compound & symmetry & case & theory & remark & result \\
\hline
gas-phase dissociation B(NHMe)3 → B(NHMe)2 + NHMe & - & - & CCSD(T)//ωB97X-D3(BJ) & not checked against measurements & bond dissociation energy at 0 K 5.07 eV \\
Zr$_2$Al$_3$ & Fdd2 & r2SCAN-optimized geometry with lattice parameters c < a < b & r2SCAN & - & mean Fermi velocity 4.08 ×10⁵ m/s \\
(2×1)-reconstructed Si(100) surface with each dimer atom capped by a single Cl & - & etch step (*Si)2SiCl2 + H2O(g) → (*Si)SiCl2(OH) + *SiH (H2O breaking the Si-Si back bond; once the site has reacted with 1 Cl2), 1.18 nm² supercell & HSE06-D3(BJ)//r2SCAN+rVV10 & includes the strain of a crowded layer; its k-points omit Γ, so the gap may be too wide & theoretical gap of the thin slab with its surface states (before the step) 2.06 eV; highest occupied level of the slab (before the step, relative to vacuum) -6.50 eV; lowest unoccupied level of the slab (before the step, relative to vacuum) -4.43 eV; theoretical gap of the thin slab with its surface states (at the transition state) 1.50 eV; theoretical gap of the thin slab with its surface states (with the products adsorbed) 2.11 eV \\
Al$_{0.25}$Ga$_{0.75}$N(0001)-2×2, N adatom structure, H-covered & - & reaction Mg(C5H5)2(g) + H* → MgC5H5* + C5H6(g) (exchange with a surface group; the molecule's C atom bonds to the surface group's H atom, and the rest of the molecule stays on the surface) at a surface N adatom, surface cell area 1.04 nm² & ωB97M-V//r2SCAN+rVV10 & not checked against measurements; a higher saddle may lie on the way; one random arrangement of the alloy; the saddle covers only a later part of the step & activation barrier (from the start of the path) 1.59 eV; transition-state energy (relative to the separated reactants) 0.59 eV; reverse barrier (from the adsorbed products) 0.77 eV; overall barrier (largest rise from any state to a later one, desorption included) 1.59 eV \\
the gas-phase reaction ZnMe(CH2SiMe3) → ZnMe + CH2SiMe3 & - & - & a collision-limit estimate on ωB97M(2)//PBE0-D3(BJ) & not checked against measurements & log10 of an upper bound on the high-pressure rate constant in s⁻¹ (200 °C) -16.5; log10 of an upper bound on the high-pressure rate constant in s⁻¹ (300 °C) -10.3; log10 of an upper bound on the high-pressure rate constant in s⁻¹ (400 °C) -5.9 \\
RuCp2 adsorbed on α-cristobalite SiO2(101) with 4.9 single silanols per nm² & - & 0.61 intact molecules per nm² & r2SCAN+rVV10 & - & shortest nonbonded distance from adsorbate Ru to surface H 2.58 Å; largest change in Ru-C bond length on adsorption 0.020 Å \\
c-[CCCH$_2$CH$_2$CH(O)CHCH$_2$CH$_2$]* + O* → c-[CCCH$_2$CH$_2$CCH(O)CH$_2$CH$_2$]* + OH* on Ir(211) & - & - & r2SCAN+rVV10//rev-vdW-DF2 & not checked against measurements & reaction energy (each species adsorbed separately) 0.16 eV \\
a-HfO$_2$ (6.7 OH/nm²) & - & reaction O-H* + MoO2Cl2 → O-MoO2Cl* + HCl at a full inhibitor layer of aniline (bound by aniline + OH* → C6H6N* + H2O; 4.2 per nm²), 1.19 nm² surface unit cell & r2SCAN+rVV10 & an unconfirmed saddle; one patch of a glass that a learned potential made & reacting H-Cl distance at the transition state 1.42 Å; reacting Mo-O distance at the transition state 1.82 Å; reacting O-H distance at the transition state 1.41 Å; reacting Mo-Cl distance at the transition state 3.78 Å \\
amorphous InGaZnO4 (cooled at 3 K/ps) & - & In atom (bonded to 6 O at 2.12 to 2.49 Å), defect-free, quenched sample 4 & r2SCAN with semicore states & such values missed their lab check, which had only other elements; a learned potential made the glass; the sign means little, as η is near 1 & quadrupole coupling C_Q of ¹¹⁵In -156 MHz \\
amorphous phase of In-Ga-Zn-O with 2:1:2 cation stoichiometry & - & In atom (bonded to 6 O; 3.77 Å from the defect) at an O vacancy holding one H (charge +1; as H on metal; the missing O was bonded to 2 In, 1 Ga and 1 Zn; nearest metals Zn at 1.9 Å, In at 2.2 Å, Ga at 2.4 Å, In at 2.6 Å and Zn at 3.1 Å) & LAK on r2SCAN geometries & such values missed their lab check, which had only other elements; a learned potential made the glass; the sign means little, as η is near 1 & quadrupole coupling C_Q of ¹¹⁵In -292 MHz \\
the gas-phase ligand exchange RhCl(CO)2 + AlI3 → RhI(CO)2 + AlClI2 & - & - & ωB97X-D3(BJ) & - & Rh-Cl distance (reacting bond in the first reactant) 2.24 Å; Rh-Cl Mayer bond order (reacting bond in the first reactant) 0.84; Hirshfeld charge on the Rh in the first reactant 0.27 e; Al-I distance (reacting bond in the second reactant) 2.43 Å; Al-I Mayer bond order (reacting bond in the second reactant) 1.29; Hirshfeld charge on the Al in the second reactant 0.35 e \\
the aqueous cleavage of the Si-N bond of Si(NH2)3-NHSiH3 (a cluster model of silicon nitride) by HF2⁻ & - & 3 further explicit waters, etchant at 1 mol/L, associative path & ωB97M-V/C-PCM//B3LYP-D4 & this method missed its lab check & Gibbs energy of the reactant complex relative to the separated reactants (25 °C) 34.1 kJ/mol; Gibbs energy of the first transition state relative to the separated reactants (Si-F forms, 25 °C) 47.4 kJ/mol; Gibbs energy of the first intermediate relative to the separated reactants (adduct, 25 °C) -9.3 kJ/mol; Gibbs energy of the second intermediate relative to the separated reactants (adduct, 25 °C) 45.8 kJ/mol; Gibbs energy of the third transition state relative to the separated reactants (H transfer, 25 °C) 57.9 kJ/mol; Gibbs energy of the third intermediate relative to the separated reactants (adduct, 25 °C) 25.3 kJ/mol \\
formation of [MoO$_2$(PO$_4$)(OH)(H$_2$O)]²⁻ from [MoO$_4$]²⁻ and H$_3$PO$_4$ in aqueous solution & - & ligand, in any protonation state: phosphate & PBE0-D3(BJ)/SMD//B3LYP-D4 with 12 explicit outer waters & not checked against measurements, and ωB97M-V/SMD's mean absolute error on binding constants is 1.8 log units & log10 of the equilibrium constant at 25 °C -3.5 \\
amorphous phase of In-Ga-Zn-O with 1:2:1 cation stoichiometry & - & In atom (neighbours O at 2.12, 2.18, 2.20, 2.20, 2.21 and 2.30 Å; nearest metal Zn at 3.11 Å; 6.17 Å from the defect) at an O vacancy holding one H (charge 0; as H on metal; the missing O was bonded to 1 In and 2 Ga; nearest metals Ga at 1.9 Å, In at 2.1 Å, Ga at 2.6 Å, Zn at 2.7 Å and In at 3.3 Å) & LAK on r2SCAN geometries & not checked against measurements; a learned potential made the glass; the isotropic part lacks core polarization; this form is never the stable one in HSE06 & isotropic ¹¹⁵In hyperfine coupling 46.9 MHz; principal ¹¹⁵In hyperfine value (smallest in size) 44.3 MHz; principal ¹¹⁵In hyperfine value (middle in size) 44.5 MHz; principal ¹¹⁵In hyperfine value (largest in size) 52.0 MHz \\
gas-phase dissociative electron attachment e⁻ + GeCl2(NMe2)2 → GeCl2(NMe2) + NMe2⁻ & - & - & ωB97M-V//ωB97X-D3(BJ) & not checked against measurements & thermochemical threshold energy at 0 K 2.53 eV \\
gaseous WO(C2H5)F3 & - & - & ωB97X-D3(BJ) & - & dipole moment 2.52 D \\
copper & Fm$\bar{3}$m & step edge parallel to [010] between (100) terraces, obtained from the unreconstructed stepped (301) surface with single-layer steps and 5.3 Å terraces & LDA on rescaled PBEsol geometries & such dipoles came out smaller than the few measured ones & step dipole moment per period (positive if it lowers the work function) 0.076 D \\
short-circuited ZrN(111)/Al$_{0.75}$Sc$_{0.25}$N(0001)/ZrN(111) capacitor with a wurtzite film and Zr-terminated electrodes & - & film thickness 8 cation layers, ordered zigzag chains of the minor cation, B1-ZrN constrained to the film's in-plane lattice, abrupt junctions, one domain, polarization away from the junction considered & r2SCAN+rVV10 & not checked against measurements & areal density of contacts from the film's N to the electrode's Zr 33.4 per nm²; shortest length of contacts from the film's N to the electrode's Zr 2.38 Å; mean length of contacts from the film's N to the electrode's Zr 2.49 Å; areal density of contacts from the film's Al to the electrode's Zr 25.1 per nm²; shortest length of contacts from the film's Al to the electrode's Zr 2.96 Å; mean length of contacts from the film's Al to the electrode's Zr 2.97 Å \\
reaction cyclo[C(CH2CH3)CH2CH2CHCH]* → EtCpH* + H* on Al/Co-terminated CoAl(110) & - & EtCpH: 1-ethylcyclopentadiene & optB88-vdW//rev-vdW-DF2 & the same calculation in rev-vdW-DF2 missed its lab check & activation barrier from the adsorbed reactant 0.55 eV \\
amorphous phase of In-Ga-Zn-O with 1:3:2 cation stoichiometry & - & Ga atom (neighbours O at 1.78, 1.83, 1.88 and 2.04 Å; nearest metal Ga at 2.85 Å; 3.0 Å from the defect) at an O vacancy (charge +2; the missing O was bonded to 1 In and 2 Ga; nearest metals Ga at 2.2 Å, In at 2.6 Å, Ga at 3.0 Å, Zn at 3.4 Å and In at 3.5 Å) & LAK ΔSCF on r2SCAN geometries & not checked against measurements; a learned potential made the glass; includes a lasting rearrangement of the glass; without the cell's charged background, about 0.2 eV higher per unit of positive charge & core-level Ga 2p binding-energy shift (relative to its element's mean in the defect-free film) 0.68 eV \\
the gas-phase reaction AlCl2(NHEt) → AlCl2(NH2) + C2H4 & - & - & transition-state theory on ωB97M(2)//PBE0-D3(BJ) & not checked against measurements & log10 of the high-pressure rate constant in s⁻¹ (200 °C) -22.5; log10 of the high-pressure rate constant in s⁻¹ (300 °C) -16.2; log10 of the high-pressure rate constant in s⁻¹ (400 °C) -11.7 \\
anatase TiO2 & I41/amd & Mg on Ti's site next to N on O's site, in its lowest form at each charge & HSE06 & an unsure charge correction; the pair may not be bound; the supercell may bias an open shell's anisotropy; not checked against measurements & transition level above the valence band top at a hydrostatic volume change of +1.5% (0/-3) 2.487 eV; transition level above the valence band top at +2% biaxial strain in the (001) plane (0/-3) 2.382 eV; transition level above the valence band top at +1% strain under uniaxial stress along [100] in the most favourable orientation (0/-3) 2.458 eV \\
asymmetric 68° grain boundary (6 1 -13)/(-6 5 -7) in D022 Al3Ti & - & - & RPBE & not checked against measurements & grain boundary energy 1.24 J/m² \\
clean AlN(10-10) & - & gain peak (mostly the scissor of NH2 bonded to Al and N) in the infrared difference spectrum (after less before, reacting groups only, field normal to the surface, 20 cm-1 line width) of the step N2H4(g) → N2H3* + H* (at two bonded surface atoms (bare Al and bare N)), 1.2 nm² supercell & r2SCAN+rVV10 & the product may have lower forms & harmonic wavenumber 1631 cm-1 \\
reaction MoH(Cp)* → MoH* + (Cp)* on Si-terminated tetragonal MoSi2(112) & - & - & harmonic transition-state theory on RPBE//rev-vdW-DF2 & no saddle, and the path may rise further & log10 of the forward rate constant in s⁻¹ (200 °C) -4.2; log10 of the forward rate constant in s⁻¹ (300 °C) -1.3; log10 of the forward rate constant in s⁻¹ (400 °C) 0.7 \\
the gas-phase reaction SiCl3(NHEt) → SiCl3 + NHEt & - & - & ωB97M(2)//PBE0-D3(BJ) & not checked against measurements & bond dissociation enthalpy at 298 K 442.8 kJ/mol \\
SiMe3(NHSiMe3) adsorbed on bare monoclinic WO3(001) & - & coverage 0.92 per nm², intact & rev-vdW-DF2//r2SCAN+rVV10 & not checked against measurements; the gap nearly closes, so it's sensitive to the cell and method; at best metastable, as a reacted form is lower in r2SCAN+rVV10 & adsorption energy (negative if bound) -0.81 eV \\
rocksalt-structured GaN with substitutional Hf (6.25% of cation sites) and charge-compensating cation vacancies (2.08% of cation sites) & - & stress-free, Ga$_{44}$Hf$_3$N$_{48}$ SQS supercell, one configuration & r2SCAN & not checked against measurements & lattice constant a 4.248 Å \\
substitutional B on the Ni site 0.7 Å below the Ni-terminated δ-Ni$_2$Si(100) surface & - & axis convention b < a < c & r2SCAN+rVV10 on rescaled rev-vdW-DF2 geometries & the same calculation in rev-vdW-DF2 missed its lab check on pure metals & segregation energy (from the like site 3.8 Å deep, negative if this site is favored) -0.12 eV \\
Al(N(CH3)2)3Cl adsorbed on Al-terminated Al3Ta(110) & - & - & optB88-vdW//rev-vdW-DF2 & the same calculation in rev-vdW-DF2 missed its lab check & formation energy (against Al(s), CH4(g), NH3(g), HCl(g) and H2(g)) 0.17 eV \\
hydroxylated monoclinic ZrO2(-111), with 4.5 bridging OH per nm² & - & N atom (in C9H17N2O3Zr; bonded to 2 C and Zr, and to Zr of the surface; one of 2 alike) of the adsorbed product of the step O-Zr(C5H5)(NMe2)2* + O3 → O-Zr(NMe2)2(C5H5O3)* (earlier: ZrCp(NMe2)3 binds at O-H and loses NMe2 as HNMe2), coverage 0.75 per nm² & r2SCAN+rVV10 & the product may have lower forms & shortest bond length N-C 1.46 Å; longest bond length N-C 1.47 Å; bond length N-Zr 2.23 Å; bond length N-Zr (to the surface) 2.42 Å; height above the adsorbate-free surface's top heavy atom 0.9 Å \\
insertion channel of the gas-phase SiCl$_2$ + RhCl(CO)$_2$ reaction leading to Rh(SiCl$_3$)(CO)$_2$ & - & - & CCSD(T)//ωB97X-D3(BJ) & the same calculation in ωB97M-V missed its lab check on transition metals' reaction enthalpies & reaction enthalpy at 298 K -225.2 kJ/mol \\